- α-In₂Se₃-type monolayer of In₂Se₂Te (Se-In-Te-In-Se from the bottom), uniform polarization reversal at fixed lattice: r2SCAN+rVV10 (remark: not checked against measurements) ΔEsw 10.37 meV per 5-atom cell